Computed values

Ga<sub>2</sub>NCl (space group P-6m2) by rev-vdW-DF2 → ΔE<sub>f</sub> -0.40 eV/atom
Sn<sub>2</sub>NF<sub>4</sub>Br (space group Pmmm) by DFT-PBEsol → mass density 3.997 g cm⁻³, avg. NN distance r<sub>NN</sub> 2.146 Å, lattice parameter a 4.022 Å, unit cell dimension b 4.971 Å, cell length c 8.465 Å, avg. NN distance at the Br site (2 neighbors) 2.486 Å